Calculations on CuTlSbBr6 in C2 with r2SCAN+rVV10 yield an E_f of -0.6 eV atom⁻¹. With HSE06, we obtain for Ra4LaMn3O12 in R-3m a computed minimum direct energy gap of 0.39 eV. With r2SCAN+rVV10, we obtain for Ag2CsP2Se6 in P-1 an EFG Vzz (P) of -0.58 ×10²¹ V/m² and a P-site field-gradient asymmetry parameter of 0.72. Calculations on IrB3 in P-6m2 with r2SCAN yield an atomic volume of 8 Å³ per atom. Calculations on Hf3ScC2Se2 in P3m1 with r2SCAN yield an interband ε2 averaged over 800–2500 nm of 21. Calculations on PtMg2Sc in Cmcm with r2SCAN yield a ρ × λ (worst axis) of 23.7 ×10⁻¹⁶ Ω m². Calculations on Al9Pd2La in I41/amd with r2SCAN yield an E_f of -0.5 eV atom⁻¹. With r2SCAN, we obtain for Ti2Hf4C3S3 in C2/c a 5d-projected local density of states at the Fermi level per eV per hafnium atom of 0.25, a 3d-projected local density of states at the Fermi level per eV per titanium atom of 0.53, a 2p-projected local density of states at the Fermi level per eV per carbon atom of 0.026 and a 3p-projected local density of states at the Fermi level per eV per sulfur atom of 0.025. With r2SCAN, we obtain for GaCeSbO6 in P-31c a formation energy relative to the convex hull of 46 meV per atom, an atomisation energy per atom of 5.33 eV atom⁻¹, a crystal density of 6.31 g/cm3 and a formation energy per atom including spin-orbit coupling of -2.389 eV atom⁻¹. Calculations on CeRh2As2 in P4/nmm with r2SCAN yield a shortest Rh–As bond length of 2.43 Å and a shortest Ce–As bond length of 3.22 Å. With r2SCAN+rVV10 shifted to the HSE06 gap, we obtain for CsLiAs in C2/m a computed absorption onset relative to the band gap of 0.56 eV, a direct absorption onset at α = 10 μm⁻¹ of 2.03 eV, an α_direct at λ = 589 nm of 12 per μm and a η_max of an ideal 0.5 μm thick solar cell (direct transitions only) of 16.6 %. Calculations on Ca2SrF6 in I4/mmm with r2SCAN yield a first-order pressure coefficient of the electronic gap of 60.2 meV/GPa, a computed volume deformation potential of the band gap aV of -5.05 eV, a computed hydrostatic deformation potential of the lowest direct gap (dE/d ln V) of -5.12 eV and a bulk modulus B of 83.8 GPa. Calculations on AlGaInSb3 in Imm2 with GW (G0W0 from r2SCAN) yield a computed E_gap of 1.0 eV. Calculations on SnCa2O4 in Imma with r2SCAN yield a me* along a of 0.33 m₀, a conduction-band effective mass along c of 0.39 m₀ and an electron mass parallel to the b-axis of 0.47 m₀. With r2SCAN, we obtain for GaRuCrHf in F-43m a Cr spin moment magnitude (with SOC) of 3.09 μ_B and a spin contribution to the total magnetic moment with SOC of 3.00 μB per formula unit. Calculations on Ni2CuAl in P4/mmm with r2SCAN yield a shortest Ni–Al bond length of 2.48 Å and a shortest Ni–Cu bond length of 2.48 Å.